DFT-HSE06 run on La2AuZn4Al3 intermetallic (P-4m2), neutral Au antisite on the Zn site (AuZn) (site 1 of 3), 30-atom cell, from the pure elements (remark: doubtful: it includes the strain energy of another functional's geometry) finished: defect formation enthalpy ΔH_f = -0.71 eV
vdW-DF2 run on Y4Rh3Au intermetallic (P4/mmm), neutral Rh-site vacancy (VRh) (site 1 of 2), 32-atom cell, from the pure elements (remark: doubtful: it includes the strain energy of another functional's geometry) finished: defect formation enthalpy ΔH_f = 1.91 eV